Calculated properties

## clean ruthenium (0001) versus OH-terminated amorphous HfO₂ (6.7 OH/nm²), initial uptake of tetrakis(dimethylamido)hafnium after the inhibitor (dimethylamino)trimethylsilane (100 Pa; a layer with a one-molecule gap in each cell wherever it stays), at 10 Pa precursor
transition-state theory on rev-vdW-DF2//r2SCAN+rVV10 (no better than guessing on published processes) results
remark: this method missed its lab check on sticking probabilities; first steps on ideal surfaces, not a film's selectivity; one patch of a glass that a learned potential made; this approach missed its lab check on selectivity; uptake on HfO2 is rough; uptake on Ru(0001) may be too high
log10 of the uptake rate on Ru(0001) over that on HfO2 (150 °C): 3.1
log10 of the uptake rate on Ru(0001) over that on HfO2 (250 °C): 4.3